Simulation summary

crystal	space group	system	functional	density of states within about 0.4 eV of the Fermi level [states/eV per atom]
Bi1 Ni2 Sn1	P-6m2	(1,1) superlattice	LDA	0.543